Compound, Space group, Functional, Remark, Net magnetic moment [μB/atom]
monoclinic V3Ru5CuGe, Cm, DFT (r2SCAN), -, 0.00
monoclinic Tm11S14, C2/m, DFT (r2SCAN), 4f moments left out, 0.00
Sc4Ir7Ge6, Im-3m, DFT (r2SCAN), -, 0.00
PbO2, Pnma, hybrid DFT (HSE06), -, 0.00
tetragonal Sr3SiO5, P4/ncc, r2SCAN0, -, 0.00
orthorhombic K2AgGaAs2, Ibam, r2SCAN+rVV10, -, 0.00
rhombohedral Sc3TaC3O, R3m, DFT (r2SCAN), -, 0.00
rock-salt HfN, Fm-3m, DFT (r2SCAN), -, 0.00
monoclinic CH2ClF, P21, rev-vdW-DF2, -, 0.00
tetragonal ZnBe3Se4, I-42m, DFT (r2SCAN), -, 0.00
triclinic Cr3O5, P-1, r2SCAN+U, -, 0.00
hexagonal Fe3AlTe2, P63/mmc, DFT-PBEsol, the magnetic order is undecided, 0.94
orthorhombic (NO2)NbF6, Cmmm, r2SCAN+rVV10, -, 0.00
beta-Mg3As2, -, r2SCAN+rVV10, -, 0.00
trigonal AlHf4N5, P3m1, DFT (r2SCAN), -, 0.00
trigonal WBeSiC2, P3m1, DFT (r2SCAN), -, 0.00